Computed values

- Cd3Ti4 (space group P6/mmm): SevenNet-0 (machine-learned potential) bulk modulus B 104 GPa